Within r2SCAN+rVV10, MgGe2B2O8 (P-1) is found to have a density ρ of 4.35 g/cc, a decomposition energy (negative if stable) of 185 meV/atom and an E_coh per atom of 5.67 eV/atom.

Within r2SCAN meta-GGA, the (112) GaTa surface (Cmcm) is found to have a vacuum work function of 4.40 eV.

Within HSE06 hybrid DFT, CdInAlO4 (Imma) is found to have a theoretical band-gap energy of 3.06 eV.

Within r2SCAN meta-GGA, the (001) Lu5Te7 surface (C2/m) (another cut of the same face) is found to have a specific surface energy of 0.36 J/m2.

Within r2SCAN meta-GGA, Mg7Sr2 (R-3m) is found to have a shear modulus of 21 GPa and a Young's modulus of 51 GPa.

YTe (yttrium monotelluride) (P63/mmc) was studied in r2SCAN+rVV10, where its equilibrium crystal shape (ECS) elongation equals 1.14, its Wulff shape flatness equals 1, its percentage of total facet area from the dominant form in the equilibrium morphology equals 51 %, its Wulff-averaged surface energy equals 0.85 J/m2, its 5 nm particle formation energy equals -1.359 eV/atom and its particle sphericity from the Wulff construction equals 0.94.

Within HSE06 hybrid DFT, BeZn4S5 (I-4m2) is found to have a theoretical band-gap energy of 3.81 eV.

the (001) AlMg6Li2 surface (Fmmm) was studied in r2SCAN meta-GGA, where its specific surface energy equals 0.72 J/m2.

ordered Ag2CdSn0.25Si0.75Te2Se2 (C2) was studied in r2SCAN+rVV10, where its theoretical band-gap energy equals 0.65 eV.

Within r2SCAN meta-GGA, ordered Mg0.75Cd0.25Se (P-43m) is found to have a K0 of 50 GPa.

Ge2Sb2S5 (P-3m1) was studied in r2SCAN meta-GGA, where its density ρ equals 4.18 g/cc, its decomposition energy (negative if stable) equals 162 meV/atom and its E_coh per atom equals 3.23 eV/atom.

Within r2SCAN+U, Ti7V16WO32 (I-42m) is found to have a shear modulus of 63 GPa and a Young's modulus of 170 GPa.

SrSiF6 (strontium hexafluorosilicate) (R-3) was studied in DD-r2SCANH with spin-orbit coupling, where its energy by which the lowest direct gap exceeds the band gap with the DD-r2SCANH functional equals 0.19 eV.

Cu2GdO4 (C2/c) was studied in r2SCAN meta-GGA, where its net magnetic moment μ equals 0.00 Bohr magnetons per atom.

the (310) NiMo9Si6 surface (I-42m) (treated as non-magnetic) was studied in r2SCAN meta-GGA, where its specific surface energy equals 2.57 J/m2.

Within spin-polarised G0W0 from r2SCAN+U (with r2SCAN+U's spin-orbit coupling added), spinel CoFe2O4 (Fd-3m) (start: r²SCAN+U) is found to have an E(lowest unoccupied d) − EC (G₀W₀/r²SCAN+U, with SOC) of 0.00 eV.